First-principles data

Crystal & Symmetry & Case & Method & Remark & Result \\
\hline
ordered Si$_{0.5}$Sn$_{0.5}$ & Ama2 & - & PBEsol & - & a 4.216 Å; lattice parameter b 11.99 Å; unit-cell parameter c 8.508 Å; mass density 4.533 g cm⁻³; mean NN distance 2.488 Å \\
SnGeSi2O8 & Cmm2 & - & revTPSS & - & theoretical smallest direct gap 2.267 eV \\
PtNi$_{5}$ & Cmmm & ↑↓↑↓ spin stacking of (100) planes & PBEsol & doubtful: the run may have ended in a false, metastable or unconverged electronic or spin state & V/N 11.3 Å³/atom \\
Pb$_{2}$HfZrO$_{6}$ & P4mm & +1% equibiaxial strain in (100) & PBEsol & - & strain-induced change in total energy 2.241 meV atom⁻¹; mean in-plane stress σ$_{∥}$ (positive = tensile) 2.594 GPa \\
Ti2SiGeO8 & Immm & +1.5% biaxial strain in the (001) plane & rigid-ion Morse (force field) & - & strain-induced change in total energy 8.170 meV atom⁻¹; mean in-plane stress σ$_{∥}$ (positive = tensile) 8.797 GPa \\
InGa$_{2}$Al$_{2}$As$_{5}$ & I$\bar{4}$m2 & +1% equibiaxial strain in (001) & PBEsol & - & a 4.110 Å; unit-cell parameter c 28.49 Å; mass density 4.713 g cm⁻³; mean NN distance 2.486 Å; shortest Ga nearest-neighbour distance 2.469 Å; longest center-to-vertex distance in the Ga coordination polyhedron 2.480 Å \\
CrFeGa$_{2}$ & P4/mmm & - & optB86b-vdW & - & DOS within ~0.4 eV of E$_{F}$ 0.815 states/eV per atom; highest spin magnetic moment among all atomic sites 2.926 Bohr magnetons \\
InGa$_{3}$AlP$_{5}$ & Cm & lattice fixed to that of InGa$_{3}$AlAs$_{5}$ & LDA & - & hole conductivity effective mass (directional harmonic mean) 0.097 m0 \\
wurtzite boron nitride & - & +3% biaxial (0001) strain at constant perpendicular cell length & PBE & - & mean NN distance 1.582 Å; shortest N nearest-neighbour distance 1.582 Å; longest center-to-vertex distance in the N coordination polyhedron 1.607 Å \\
Sc$_{2}$GaAlO$_{6}$ & Cm & [100] axis strained uniaxially by +1.5% & SevenNet-0 (machine-learned potential) & - & strain-induced change in total energy 1.065 meV atom⁻¹; σ$_{uniaxial}$ (tensile > 0) 2.016 GPa \\
Mg$_{2}$Cu$_{2}$SiGeO$_{8}$ & Imm2 & +2.4% equibiaxial strain in (100) & PBEsol & - & net magnetic moment μ 0.14 μB/atom \\
SnAl$_{2}$ & Immm & +0.8% equibiaxial strain in (010) & PBE & doubtful & strain-induced change in total energy 0.983 meV atom⁻¹ \\